{"formula": "interstitial C at the Σ5 (210)[001] symmetric tilt grain boundary in L12 Al3Sc", "case": "0.89 solute atoms per nm²", "xc": "DFT (r2SCAN)", "remark": "not checked against measurements", "segregation energy from the same sort of site in bulk Al3Sc (negative if bound) (most stable site) [eV]": -0.41}
{"formula": "HfO2/SiO2 doped with Al on (001)-oriented Si", "case": "Si atom (bonded to 4 Si at 2.33 to 2.37 Å; 1.8 Å into the Si from the Si/SiO2 interface at the channel's upper face) in a stack", "xc": "hybrid DFT (HSE06)", "remark": "one small model of the interface", "intrinsic-atomic-orbital (IAO) charge of Si (ground state) [e]": -0.15}
{"formula": "β-trisilicon tetranitride", "case": "vanadium substituting for Si, net spin 1 μB at charge 0 and 2 μB at charge -1", "xc": "HISS", "remark": "such values missed their lab check", "emission width at 0 K (electron capture at charge 0) [eV]": 0.66, "emission width at 0 K (hole capture at charge -1) [eV]": 0.64}
{"formula": "dipolar dissociation (DD) channel e⁻ + SnH3(CF3) → H⁻ + [SnH2(CF3)]⁺ + e⁻ (gas phase)", "xc": "B2GP-PLYP-D3(BJ)//ωB97X-D3(BJ)", "remark": "not checked against measurements", "thermochemical threshold energy at 0 K [eV]": 10.64}